Computed values

compound & space group & system & functional & result \\
\hline
monoclinic calcium aluminum silicon nitride & Cc & - & HSE06 & average volume per atom 11.7 A^3/atom \\
HfNF & P4/mmm & face: (0 0 1) & r2SCAN+rVV10 & A({001})/A$_{total}$ from the Wulff construction 17 % \\
monoclinic AlWO$_4$ (aluminum tungsten oxide) & P2$_1$/c & (1 0 0) face & r2SCAN+U & surface energy per unit area 1.60 J m⁻² \\
YAsO3 & Pnma & - & HSE06 & magnetic moment per atom 0.00 Bohr magnetons per atom \\
Mg3In4 & Cmmm & - & r2SCAN+rVV10 & density ρ 5.53 g/cm^3; energy above the convex hull of competing phases 11 meV/atom; cohesive energy of the solid 2.40 eV per atom; density of states at the Fermi level 0.35 per eV per atom \\
monoclinic Zr$_4$GeTa$_2$O$_{14}$ & C2/c & - & r²SCAN & density ρ 6.65 g/cm^3; energy above the convex hull of competing phases 32 meV/atom; cohesive energy of the solid 7.19 eV per atom \\
monoclinic SrBaAsF & P2$_1$/c & - & HSE06+D3 & average volume per atom 26.6 A^3/atom \\
monoclinic Al$_2$Zn$_4$AgLiO$_8$ & P2$_1$ & - & the study of doping limits (r2SCAN, against HSE06's band edges) & p-type Fermi level limit above E$_v$ 1.04 eV; depth of the n-type pinning level below the bottom of the conduction band 1.02 eV; lower of the n-type and p-type doping limits 1.02 eV \\